Computed values

* bare, unpassivated (10-10) AlN, surface N atom (bonded to 3 Al, and to Ti of the adsorbate; 0.2 Å above the adsorbate-free surface's top heavy atom) beside the adsorbed product of the step Ti(NMe2)4 → Ti(NMe2)3* + NMe2*, at a coverage of 1.08/nm²: r2SCAN on r2SCAN+rVV10 geometries (remark: the product may have lower forms) net Bader charge of the nitrogen atom in the ground state -2.13 e, Bader charge of N with the core hole (hole charge included) -1.66 e